DFT results

With GGA-PBEsol, we obtain for PtZnGe4N4 (space group P42/mcm, No. 132) a theoretical direct gap Eg,dir of 1.526 eV.
With HISS, we obtain for Tl4Au4Se2TeS (space group Imm2, No. 44) a theoretical direct gap Eg,dir of 1.154 eV and a hole eff. mass (directional harmonic avg.) of 0.471 m₀.